Computed values

compound; method; remark; result
amorphous Si55B38K7 oxide; r2SCAN with HSE06's shift; a learned potential made the glass; "calculated Tauc optical gap 7.879 eV; refractive index at 633 nm 1.455"
a-GeSbTe (atomic ratio Ge:Sb:Te = 21:17:62); r2SCAN with HSE06's shift; "a learned potential made the glass; this method failed a lab check: Tauc gap, between like materials"; calculated Tauc optical gap 0.556 eV